DFT results

[DFT-HSE06] monoclinic ZrO2, vanadium at the zirconium position, charge +2, spin 1/2, about C1 symmetry, nucleus: V with 6 O at 1.71 to 2.35 Å, part of the defect, 2.86 Å from the atom with the most spin (remark: transition-metal guests' couplings missed their lab check; a lower, rearranged state exists): isotropic ⁵¹V hyperfine coupling a = -3.95 MHz, axial ⁵¹V hyperfine coupling b (A∥ = a + 2b) = 0.94 MHz
[PBE0-D3(BJ)//ωB97X-D3(BJ)] gas-phase ligand exchange Ir(hfac)(CO)2 + Si2H6 → IrH(CO)2 + CF3C(O)CHC(CF3)OSiH2SiH3, hfac: hexafluoroacetylacetonate (remark: not checked against measurements; DFT didn't confirm the whole path; part of the path wasn't followed, so the barrier may be higher): transition-state enthalpy at 298 K (relative to the separated reactants, singlet path, step 1 of 2) = 59.0 kJ/mol
[r2SCAN on r2SCAN+rVV10 geometries] bare Cu(111) slab, surface Cu atom (bonded to 9 Cu, and to Ir of the adsorbate; 0.1 Å above the adsorbate-free surface's top heavy atom; one of 4 alike) beside intact adsorbed (1,3-cyclohexadiene)(methylcyclopentadienyl)iridium, coverage 0.67 × 10¹⁴ cm⁻² (remark: partly dissociated, with a bond stretched by over 18%): Bader charge of Cu (ground state) = 0.02 e, Bader charge of Cu (with the core hole, counting its charge) = 0.51 e, range of the initial-state Cu 2p3/2 shifts over the like atoms (highest less lowest) = 0.44 eV
[r2SCAN+rVV10] a-SiO2 (normal density, bond-switching model), reaction Si-O + H2 → Si-H + H-O of one molecule with one Si-O bond, in the pre-reactive complex for attack at Si in 4-fold O coordination, at a typical 1.61 Å bond to a leaving O that links 2 Si at an angle of 146° (remark: the glass is a bond-switching model): Bader charge of the attacked Si = 3.27 e, Bader charge of the leaving O = -1.64 e, Bader charge of the molecule's attacking H = 0.01 e, Bader charge of the transferred H = 0.00 e
[r2SCAN+rVV10] one Re atom on free-standing monolayer 1T-HfS2 with one S vacancy in the upper face, where it lands from above: Bader charge of Re = -0.32 e, Hirshfeld moment of Re = 0.69 μB, net spin moment = 1 μB, shortest Re-S distance = 2.45 Å, shortest Re-Hf distance = 2.48 Å
[rev-vdW-DF2] atomic nitrogen incorporated interstitially just below the (110)-oriented W surface, N adlayer at 10.5 at./nm² (6 at./cell), most weakly held atom buried at its energetically preferred site no more than 2.15 Å down, rest of the layer still on the surface: height of N above the clean surface's top atoms = -0.92 Å, distance from N to the nearest W = 1.98 Å, distance from N to the nearest other N of the layer = 2.78 Å, Bader charge of N = -1.52 e
[r2SCAN ΔSCF on r2SCAN+rVV10 geometries] clean, dimerized Si0.5Ge0.5(100) with p(2x2) dimer buckling, N atom (bonded to 2 C and Hf; one of 2 alike) of intact adsorbed HfCp(NMe2)3, coverage 0.82 × 10¹⁴ cm⁻² (remark: its lab check passed, but had no case like this; one random arrangement of the alloy; partly dissociated, with a bond stretched by over 18%; at best metastable, as a reacted form is lower): core-level N 1s binding energy (from the vacuum level of the adsorbate-free surface, calibrated to one measured line) = 402.58 eV
[DD-r2SCAN] beta-Si3N4, vacancy–hydrogen complex (V_N–H_i), 3-fold Si-coordinated N site, mean distance 1.73 Å, total magnetic moment 0 μB for q = +2 and 1 μB for q = +1 (remark: one charge is never the lowest (negative U)): transition level above valence band (+2/+1) = 2.81 eV, transition level below conduction band (+2/+1) = 4.14 eV
[r2SCAN ΔSCF on r2SCAN+rVV10 geometries] hydroxylated monoclinic HfO2(-111), with 2.3 terminal OH and 2.3 bridging OH per nm², surface Hf atom (bonded to 6 O, and to Cl of the adsorbate; 1.6 Å below the adsorbate-free surface's top heavy atom) beside intact adsorbed HfCp2Cl2, coverage 0.76 per nm² (remark: its lab check passed, but had no case like this; its calibration, in a metal, may not carry over; less sure for a transition metal in a compound): core-level Hf 4f7/2 binding energy (from the vacuum level of the adsorbate-free surface, calibrated to one measured line) = 21.47 eV
[HSE06 ΔSCF on r2SCAN geometries] 4H-SiC [No. 186], arsenic–fluorine complex (As_Si–F_C), 4H polytype, charge +2, on the C site with 4 Si at 1.89 Å and the Si site with 4 C at 1.89 to 1.90 Å, atom: C with 3 Si at 1.88 to 1.89 Å and 1 As at 1.98 Å, 2.0 Å from the defect (remark: such values missed their lab check): core-level C 1s binding-energy shift (relative to the same site in the perfect crystal) = 1.01 eV, core-level C 1s binding-energy shift (relative to the mean over C's sites in the perfect crystal) = 0.99 eV
[harmonic transition-state theory on optB88-vdW//rev-vdW-DF2] H transfer to the surface (SiH3CH3* → SiH2CH3* + H*) on the Si-terminated TaSi2(10-12) slab with a preadsorbed Ta layer of 17.7 atoms nm⁻², periodic surface cell of 1.53 square nanometres (remark: the same calculation in rev-vdW-DF2 missed its lab check on clean surfaces' barriers; it may split as it lands; the layer has a lower arrangement that the search missed; further bonds break past the saddle): log10 of the forward rate constant in s⁻¹ (200 °C) = 9.5, log10 of the forward rate constant in s⁻¹ (300 °C) = 10.1, log10 of the forward rate constant in s⁻¹ (400 °C) = 10.5
[r2SCAN+rVV10] Nb2O5 (amorphous), reaction Nb-O + NH3 → Nb-NH2 + H-O of one molecule with one Nb-O bond, one bond chosen as representative, 2 Å long, coordination 6 O at the attacked Nb and 2 Nb at the leaving O, angle at that O 148° (remark: barely checked against measurements; a learned potential made the glass; other bonds change too; probably about 0.2 eV too low, to judge by coupled cluster on molecules; the search is unsure in glasses with a metal; the attacked bond doesn't fully break): transition-state energy (relative to the free gas and the empty glass) = 1.40 eV
[r2SCAN+rVV10] polar orthorhombic (Pca21) Hf0.75Zr0.25O2 with Si on 3.12% of the cation sites, stress-free, one quasi-random Hf23Zr8SiO64 cell, lowest unconstrained path found for polarization reversal in 32 formula units: volume per cation site (at the transition state) = 33.35 Å³, calculated band gap (at the transition state) = 4.8 eV
[ωB97X-D3(BJ)] gaseous Ta(CH2)(CH3)2Cl2: dipole moment = 0.53 D
[LAK on r2SCAN geometries] a-In–Ga–Zn–O with cation ratio In:Ga:Zn = 2:3:1, O atom (bonded to 1 In and 2 Ga; 3.59 Å from the defect) at an O vacancy holding one H (charge +1; as H on metal; the missing O was bonded to 1 In and 2 Ga; nearest metals Ga at 1.8 Å, In at 2.2 Å, Ga at 2.5 Å, Ga at 3.4 Å and Ga at 3.8 Å) (remark: such values missed their lab check; a learned potential made the glass): quadrupole coupling C_Q of ¹⁷O = 4.39 MHz
[PBEsol + defect scattering theory] Ru2Al3 [No. 139], F at a vacancy of Ru near Ru on Al's site, replacing one 2a Al atom (remark: not checked against measurements): residual resistivity in the dilute limit (averaged over directions) = 88.4 μΩ cm per at.%